Sr2Au2InAg in P1; DFT (LDA) (remark: doubtful: it includes the strain energy of another functional's geometry); SrAuAg–SrAuIn mixing energy (C2/m endmembers as reference) 13.69 meV per atom